Compound & Symmetry & Case & Method & Remark & Result \\
\hline
amorphous HfO2 on monolayer MoS2 & - & O atom (bonded to 3 Hf at 2.00 to 2.30 Å; 3.5 Å from the defect's centre; 6.7 Å into the amorphous HfO2 from the interface) at an O vacancy (charge +2; 6.1 Å into the amorphous HfO2 from the interface) in a stack & r2SCAN ΔSCF on HSE06+D3(BJ) geometries & atoms' shifts narrowly missed their lab check; one small model of the interface; includes a wider rearrangement of the stack & O 1s BE shift (reference: mean peak position inside the amorphous HfO2, defect absent) 0.39 eV \\
amorphous HfO2 on amorphous In2O3 & - & O atom (bonded to 1 H at 0.97 Å, 2 In at 2.13 to 2.18 Å and 1 Hf at 2.49 Å; bonded to the added H; 0.7 Å into the amorphous In2O3 from the interface) at an O vacancy with added 2 H (charge +4; 2.1 Å into the amorphous In2O3 from the interface) in a stack & r2SCAN ΔSCF on HSE06 geometries & atoms' shifts narrowly missed their lab check; one small model of the interface; the passivant doesn't stay bonded at the defect & O 1s BE shift (reference: mean peak position inside the amorphous In2O3, defect absent) 2.77 eV \\
a-InGaZnO (In:Ga:Zn = 4:1:1) & - & O atom (neighbours Ga at 1.85 Å (which has 5 O), In at 2.05 Å (5 O), In at 2.05 Å (4 O)), no defects, quench #2 & r2SCAN ΔSCF & not checked against measurements; a learned potential made the glass & O 1s core-level shift (CLS) from the mean O binding energy in the pristine film 0.32 eV \\
amorphous HfO2/amorphous SiO2 heterostructure & - & O atom (bonded to 3 Hf at 2.08 to 2.13 Å; 2.1 Å from the defect's centre; 5.2 Å into the amorphous HfO2 from the interface) at an O vacancy (charge +2; 5.5 Å into the amorphous HfO2 from the interface) in a stack & PBEsol ΔSCF on HSE06 geometries & atoms' shifts narrowly missed their lab check; one small model of the interface & O 1s binding energy shift with respect to the same atom without the defect 0.46 eV; O 1s ΔBE, initial-state part (with defect minus without, same atom) 0.58 eV; final-state relaxation contribution to the O 1s BE shift vs. the same atom with no defect -0.12 eV \\
nitrided SiO2/Si(001) & - & O atom (bonded to 2 Si at 1.64 Å with an angle of 133°; 2.9 Å from the defect's centre; 0.2 Å into the amorphous SiO2 from the interface) at a regular Si-Si bond with added F (charge +1; 1.2 Å into the Si from the interface) in a stack & PBEsol ΔSCF on HSE06 geometries & atoms' shifts narrowly missed their lab check; one small model of the interface & O 1s BE shift (reference: mean peak position inside the amorphous SiO2, defect absent) -0.07 eV; oxygen 1s chemical shift excluding final-state screening, referred to the average photoemission line inside the amorphous SiO2 film without the defect 0.80 eV; final-state shift ΔE_FS(O 1s) vs. the mean line inside a-SiO2 without the defect -0.87 eV \\
a-InGaZnO (In:Ga:Zn = 1:1:2) & - & O atom (of those within 4 Å) whose 1s level changes most at an O vacancy holding one H (charge -1; with two electrons trapped on metals) & r2SCAN ΔSCF & not checked against measurements; a learned potential made the glass; without the cell's charged background, about 0.2 eV higher per unit of positive charge; most sites may ionize in a larger cell; most sites include a lasting rearrangement of the glass; most sites are probably less stable than at charge +1 & O 1s XPS binding-energy shift from the element's mean in the defect-free film (13-site average) -0.23 eV; O 1s BE shift vs. the defect-free film's O mean (lowest of 13 sites) -1.36 eV; highest O 1s core-level shift among 13 sites, relative to the mean O 1s binding energy of the defect-free film 0.68 eV \\
amorphous In-Ga-Zn oxide (In:Ga:Zn = 1:3:2) & - & O atom (neighbours Ga at 1.92 Å (which has 4 O), Ga at 1.94 Å (4 O), Zn at 2.00 Å (4 O), In at 2.27 Å (5 O); 2.62 Å from the defect) at an O vacancy holding one H (charge +1; as H on metal; the missing O was bonded to 2 In, 1 Ga and 1 Zn; nearest metals Ga at 1.7 Å, In at 2.1 Å, In at 2.6 Å, Zn at 2.6 Å and Ga at 3.7 Å) & LAK ΔSCF on r2SCAN geometries & not checked against measurements; a learned potential made the glass; without the cell's charged background, about 0.2 eV higher per unit of positive charge & O 1s core-level shift (CLS) from the mean O binding energy in the pristine film 1.02 eV \\
2H-MoS2 & P63/mmc, #194 & H–O complex (H_i–O_S), 2H polytype, at the measured lattice, charge +1, atom: O with 1 H at 0.98 Å, 3 Mo at 2.17 Å and 1 S at 2.76 Å, part of the defect & r2SCAN ΔSCF & such values missed their lab check & O 1s core-level shift with respect to O_S in the 0 charge state 2.87 eV; initial-state contribution to the O 1s core-level shift relative to substitutional O on the S site in charge state 0 1.91 eV; final-state screening term in ΔE_B(O 1s) relative to O_S(q = 0) 0.96 eV \\
monoclinic HfO2 & - & vacancy–W complex (V_Hf–W_Hf), charge -2, atom: O with 1 W at 1.77 Å and 1 Hf at 2.13 Å, 1.8 Å from the defect & HSE06 ΔSCF on r2SCAN geometries & such values missed their lab check & O 1s BE shift referenced to the same crystallographic site in the pristine host 0.45 eV; O 1s core-level binding energy shift relative to the average over O sites in the perfect crystal 0.19 eV \\
indium gallium oxide (amorphous, 1 In per 1 Ga) & - & O atom (neighbours Ga at 1.81 Å (which has 4 O), In at 2.11 Å (5 O), In at 2.16 Å (5 O); 2.61 Å from the defect) at an O vacancy holding one H (charge +1; as H on metal; the missing O was bonded to 1 In and 3 Ga; nearest metals Ga at 1.8 Å, In at 2.0 Å, Ga at 2.5 Å, Ga at 2.7 Å and Ga at 3.0 Å) & LAK ΔSCF on r2SCAN geometries & not checked against measurements; a learned potential made the glass; without the cell's charged background, about 0.2 eV higher per unit of positive charge & O 1s core-level shift (CLS) from the mean O binding energy in the pristine film 0.02 eV \\
amorphous InGaZnO4 & - & O atom (of a hydroxyl; neighbours In at 2.24 Å (which has 5 O), In at 2.28 Å (6 O), In at 2.40 Å (5 O); H at 0.973 Å; 0.97 Å from the defect) at interstitial H (charge -1; as a hydroxyl; nearest metals Zn at 2.4 Å, Zn at 2.6 Å, In at 2.8 Å, In at 2.8 Å and In at 2.9 Å) & r2SCAN ΔSCF & a learned potential made the glass; it may ionize in a larger cell; metals trap two of the electrons, and in HSE06 such forms are almost never as stable as charge +1; without the cell's charged background, about 0.2 eV higher per unit of positive charge & O 1s core-level shift (CLS) from the mean O binding energy in the pristine film 0.86 eV \\
monoclinic ZrO2 & P21/c & Ge on Zr's site next to a vacancy of O, charge -2, on the O site with 3 Zr at 2.05 to 2.16 Å, atom: O with 1 Ge at 1.96 Å and 2 Zr at 2.02 to 2.14 Å, 2.0 Å from the defect & PBEsol ΔSCF on r2SCAN geometries & such values missed their lab check & O 1s BE shift referenced to the same crystallographic site in the pristine host -0.49 eV; O 1s core-level binding energy shift relative to the average over O sites in the perfect crystal -0.71 eV \\
amorphous SiO2/amorphous InGaZnO4 heterostructure & - & O atom (bonded to 1 Si at 1.67 Å and 2 In at 2.09 to 2.24 Å; 2.7 Å from the defect's centre; 0.3 Å into the amorphous SiO2 from the interface) at an O vacancy with added 2 F (charge 0; 1.3 Å into the amorphous InGaZnO4 from the interface) in a stack & r2SCAN ΔSCF on HSE06 geometries & atoms' shifts narrowly missed their lab check; one small model of the interface; includes this model's interface dipole & O 1s BE shift (reference: mean peak position inside the amorphous InGaZnO4, defect absent) 1.57 eV \\
hydroxylated MgO(111), with 13.1 bridging OH per nm² & - & O atom (in CH3O3S; bonded to S, and to 3 Mg of the surface) of the adsorbed product of the step OH* + MeSO3H → O3SMe* + H2O, coverage 1.09 per nm² & PBEsol ΔSCF on r2SCAN+rVV10 geometries & not checked against measurements; the product may have lower forms & O 1s core-level shift vs. S-bonded O in gaseous MeSO3H -2.98 eV \\
indium zinc oxide (amorphous, 2 In per 1 Zn) & - & O atom (neighbours Zn at 2.04 Å (which has 5 O), In at 2.08 Å (5 O), In at 2.14 Å (6 O), Zn at 2.22 Å (5 O)), no defects, quench #1 & HSE06 ΔSCF on r2SCAN geometries & not checked against measurements; a learned potential made the glass & O 1s core-level shift (CLS) from the mean O binding energy in the pristine film -0.50 eV \\
amorphous HfO2 on monolayer WS2 & - & O atom (bonded to 1 H at 0.96 Å and 2 Hf at 2.12 to 2.18 Å; 1.2 Å into the amorphous HfO2 from the interface) in a stack & PBEsol ΔSCF on HSE06+D3(BJ) geometries & atoms' shifts narrowly missed their lab check; one small model of the interface & core-level shift (CLS) of O 1s from its mean binding energy at interior sites of the amorphous HfO2 1.43 eV; O 1s XPS shift (initial-state part, referenced to the average peak position inside the amorphous HfO2 film) 0.78 eV; final-state contribution to the O 1s core-level shift relative to the mean line inside the amorphous HfO2 0.65 eV \\